Computed values

* gas-phase reaction Si(CH3)2(N(CH3)2)2 + Si(OCH3)(OSiH3)3 → Si(CH3)2(OCH3)(N(CH3)2) + Si(OSiH3)3(N(CH3)2), second reactant: a molecular model of a methoxy group; surface modeled: silica: ωB97X-D3(BJ) reaction entropy at 298 K and 1 bar 6.3 J/(mol K), zero-point contribution to the reaction enthalpy 0.2 kJ/mol
* vapor-phase abstraction reaction of InCl3 with hydrogen atoms producing InCl2 and HCl: ωB97X-D3(BJ) reaction entropy at 298 K and 1 bar 47.8 J/(mol K), zero-point contribution to the reaction enthalpy 13.9 kJ/mol
* the gas-phase ligand exchange WCl6 + AlI3 → WCl5I + AlClI2: ωB97X-D3(BJ) reaction entropy at 298 K and 1 bar 26.7 J/(mol K), zero-point contribution to the reaction enthalpy -0.6 kJ/mol
* gas-phase abstraction Ir(MeCp)(chd) + H → Ir(cyclo[CH2CHCHCHCHCH])(MeCp) + H2, chd: 1,3-cyclohexadiene: ωB97X-D3(BJ) reaction entropy at 298 K and 1 bar 25.4 J/(mol K), zero-point contribution to the reaction enthalpy -11.7 kJ/mol
* silylation channel of the gas-phase MoO2Cl2 + Si2Cl6 reaction leading to MoO2(SiCl3)Cl + SiCl4: ωB97X-D3(BJ) (remark: a species has a lower, rearranged form) reaction entropy at 298 K and 1 bar 4.9 J/(mol K), zero-point contribution to the reaction enthalpy -0.7 kJ/mol
* oxidative addition RhCl(PF3)2(g) + SiH2Cl2(g) → Rh(SiH2Cl)Cl2(PF3)2(g): ωB97X-D3(BJ) (remark: a species has a lower, rearranged form) reaction entropy at 298 K and 1 bar -181.6 J/(mol K), zero-point contribution to the reaction enthalpy 4.3 kJ/mol
* gas-phase reaction HfCp2Cl2 + SiF(OH)(OSiH3)2 → Hf(OSiF(OSiH3)2)Cp2Cl + HCl, second reactant: a molecular model of a silanol beside a fluoride; surface modeled: silica: ωB97X-D3(BJ) reaction entropy at 298 K and 1 bar -73.8 J/(mol K), zero-point contribution to the reaction enthalpy -8.0 kJ/mol
* gas-phase conversion of SiH2Cl2 to SiH2ClOCH3 via protonolysis by CH3OH with release of HCl: ωB97X-D3(BJ) reaction entropy at 298 K and 1 bar -6.9 J/(mol K), zero-point contribution to the reaction enthalpy -8.9 kJ/mol
* gas-phase conversion of SiH(CH3)3 to Si(CH3)3(OCH3) via protonolysis by CH3OH with release of H2: ωB97X-D3(BJ) reaction entropy at 298 K and 1 bar -34.3 J/(mol K), zero-point contribution to the reaction enthalpy -18.4 kJ/mol
* gas-phase oxidative addition Ir(MeCp) + CH4 → IrH(MeCp)(CH3): ωB97X-D3(BJ) reaction entropy at 298 K and 1 bar -151.4 J/(mol K), zero-point contribution to the reaction enthalpy 1.9 kJ/mol
* oxidative addition Ru(C6H6)(g) + HI(g) → RuH(C6H6)I(g): ωB97X-D3(BJ) (ωB97X-V for some structures) reaction entropy at 298 K and 1 bar -136.1 J/(mol K), zero-point contribution to the reaction enthalpy 13.9 kJ/mol
* the gas-phase ligand exchange Al(CH3)2Cl + AlH3 → AlH(CH3)Cl + AlH2(CH3): ωB97X-D3(BJ) reaction entropy at 298 K and 1 bar 21.5 J/(mol K), zero-point contribution to the reaction enthalpy 1.5 kJ/mol
* gas-phase abstraction Mo(PhEt)2 + H → Mo(cyclo[C(CH2CH2)CHCHCHCHCH])(PhEt) + H2, PhEt: ethylbenzene: ωB97X-D3(BJ) reaction entropy at 298 K and 1 bar 30.7 J/(mol K), zero-point contribution to the reaction enthalpy -12.7 kJ/mol
* gas-phase protolysis CuCl + CH3CH(CH3)OH → Cu(CH3CH(CH3)O) + HCl: ωB97X-D3(BJ) reaction entropy at 298 K and 1 bar -15.0 J/(mol K), zero-point contribution to the reaction enthalpy -13.5 kJ/mol
* gas-phase ligand exchange InCp + Al(CH3)3 → In(CH3) + Al(CH3)2Cp: ωB97X-D3(BJ) reaction entropy at 298 K and 1 bar 7.4 J/(mol K), zero-point contribution to the reaction enthalpy -0.3 kJ/mol
* gas-phase conversion of MoOF4 to MoO(HCOO)F3 via protonolysis by HCOOH with release of HF: ωB97X-D3(BJ) reaction entropy at 298 K and 1 bar -22.0 J/(mol K), zero-point contribution to the reaction enthalpy -7.0 kJ/mol
* gas-phase protolysis Ir(EtCp)(cod) + HI → Ir(cod)I + EtCpH, EtCpH: 1-ethylcyclopentadiene, cod: 1,5-cyclooctadiene: ωB97X-D3(BJ) reaction entropy at 298 K and 1 bar 57.9 J/(mol K), zero-point contribution to the reaction enthalpy 9.5 kJ/mol
* the gas-phase reaction HfCpCl3 + HOSiH2OSiH2OH → Hf(OSiH2OSiH2OH)CpCl2 + HCl, second reactant: a molecular model of a pair of neighbouring silanols; surface modeled: silica: ωB97X-D3(BJ) reaction entropy at 298 K and 1 bar -58.4 J/(mol K), zero-point contribution to the reaction enthalpy -9.1 kJ/mol
* gas-phase reaction MoF6 + Si(CH3)(OSiH3)3 → Mo(CH3)F5 + SiF(OSiH3)3, second reactant: a molecular model of a methyl; surface modeled: a low-k organosilicate: ωB97X-D3(BJ) reaction entropy at 298 K and 1 bar 19.1 J/(mol K), zero-point contribution to the reaction enthalpy 2.6 kJ/mol
* silylation channel of the gas-phase SiH2Cl2 + SiHCl3 reaction leading to SiHCl2SiCl3 + H2: ωB97X-D3(BJ) reaction entropy at 298 K and 1 bar -37.7 J/(mol K), zero-point contribution to the reaction enthalpy -15.6 kJ/mol
* gas-phase ligand exchange CoCp2 + AlCl3 → CoCpCl + AlCpCl2: ωB97X-D3(BJ) reaction entropy at 298 K and 1 bar 43.3 J/(mol K), zero-point contribution to the reaction enthalpy 0.9 kJ/mol
* gas-phase reaction SiCl(CH3)3 + SiH3NHSiH3 → Si(CH3)3(N(SiH3)2) + HCl, second reactant: a molecular model of an imide bridge; surface modeled: silicon nitride: ωB97X-D3(BJ) reaction entropy at 298 K and 1 bar -35.4 J/(mol K), zero-point contribution to the reaction enthalpy -8.1 kJ/mol
* the gas-phase protolysis Ga(C2H5)3 + CH3OH → Ga(C2H5)2(CH3O) + C2H6: ωB97X-D3(BJ) reaction entropy at 298 K and 1 bar -7.5 J/(mol K), zero-point contribution to the reaction enthalpy 2.9 kJ/mol
* bimolecular gas-phase abstraction step SiH3 + MoBr4 → SiH3Br + MoBr3: ωB97X-D3(BJ) reaction entropy at 298 K and 1 bar 13.3 J/(mol K), zero-point contribution to the reaction enthalpy 9.3 kJ/mol
* gas-phase abstraction Ru(CH2CHCHCH2)(PhEt) + H → Ru(cyclo[C(CHCH3)CHCHCHCHCH])(CH2CHCHCH2) + H2, PhEt: ethylbenzene: ωB97X-D3(BJ) reaction entropy at 298 K and 1 bar 22.2 J/(mol K), zero-point contribution to the reaction enthalpy -10.6 kJ/mol
* gas-phase abstraction Ru(EtCp)(dmpd) + H → Ru(cyclo[C(CHCH3)CHCHCHCH])(dmpd) + H2, dmpd: 2,4-dimethylpentadienyl: ωB97X-D3(BJ) reaction entropy at 298 K and 1 bar 34.1 J/(mol K), zero-point contribution to the reaction enthalpy -12.0 kJ/mol
* the gas-phase reaction HfCp2Cl2 + Si(O)(OSiH3)2 → Hf(OSi(OSiH3)2(cyclo[CHCHCHCHCH]))CpCl2, second reactant: a molecular model of a silanone, which is an Si=O; surface modeled: silica: ωB97X-D3(BJ) reaction entropy at 298 K and 1 bar -181.2 J/(mol K), zero-point contribution to the reaction enthalpy 0.4 kJ/mol